## V_O–N complex near the a-SiO₂/a-InGaZnO₄ interface, within non-crystalline InGaZnO₄, 0.7 Å from interface no. 2
HSE06 results
remark: one site in one model; shallow levels aren't counted; includes a wider rearrangement of the stack; its depth differs with its charge
preferred charge state for a Fermi level at the valence band top of amorphous InGaZnO₄: 3 e
stable charge state at the CBM of amorphous InGaZnO₄: -1 e

## vacant O site with NH introduced, near the interface of amorphous Al₂O₃ on amorphous InGaZnO₄, within non-crystalline Al₂O₃, 5.1 Å from interface no. 1
HISS results
remark: one site in one model; shallow levels aren't counted
preferred charge state for a Fermi level at the valence band top of amorphous InGaZnO₄: 2 e
stable charge state at the CBM of amorphous InGaZnO₄: 0.00 e